Computed values

formula, system, theory, result
adsorbed SiH4 on bare Ni(100), "coverage 1.04 per nm², reacted: split into SiH (on Ni) and 3 × H (on Ni), 3 Si-H bonds opened", r2SCAN+rVV10, total Bader charge on the initial adsorbate atoms -0.19 e; adsorbate-induced work function change -0.09 eV; unsigned net spin moment of the adsorbate by Hirshfeld population analysis 0.14 Bohr magnetons
F2 adsorbed on the clean RuAl(110) surface, "coverage 1.00 per nm², reacted: split into 2 × F (on Al and Ru), 1 F-F bond opened", r2SCAN+rVV10, total Bader charge on the initial adsorbate atoms -1.70 e; adsorbate-induced work function change 0.26 eV
adsorbed SnCl4 on bare Cu(111), "coverage 1.14 per nm², reacted: split into SnCl2 (on Cu) and 2 × Cl (on Cu), 2 Sn-Cl bonds opened", r2SCAN+rVV10, total Bader charge on the initial adsorbate atoms -1.46 e; adsorbate-induced work function change -0.05 eV
In(CH3)3 adsorbate on the bare Ir(111) surface, "coverage 0.98 per nm², reacted: split into InCH3 (on Ir) and 2 × CH3 (on Ir), 2 In-C bonds opened", r2SCAN+rVV10, total Bader charge on the initial adsorbate atoms 0.38 e; adsorbate-induced work function change -0.98 eV